r²SCAN+rVV10 gives trigonal Al2 C2 Cr3 Nb1 [P3m1, trigonal] (-3% equibiaxial strain in (0001), other strain components zero) (remark: doubtful: the average over energy may be far from the value at the Fermi level itself, and can even change the other way) a D(E) averaged from about 0.2 eV below to about 0.2 eV above E_F of 0.594 states/eV per atom.